First-principles data

Q: What does r²SCAN+rVV10 give for RbNbO₃ perovskite (stress-free, space group Amm2, pseudocubic axes a ≤ b ≤ c) (remark: not checked against measurements; the perovskite cell is probably only metastable; one mode may be slightly unstable)?
A: The mean Nb polar displacement along the a axis is 0.000 Å, the average Nb polar off-centering along b is 0.172 Å and the mean polar off-centring of niobium along the c axis is 0.172 Å.